DFT results

formula  space group  system  method  lowest optical phonon at the zone centre (negative if imaginary) [cm⁻¹]
Cd4S3Se  P3m1  -  DFT-PBEsol  19.00
Y2GaAlN4  P3m1  at 3 GPa  DFT-PBE  54.86
BiYSbO4Br  I4/mmm  (001) in-plane biaxial strain of +1.5%  PET-OMat-S (machine-learned potential)  51.59
fluorite-type CoSi2  -  under uniaxial strain of +3% in the [110] direction  DFT-PBE  297.2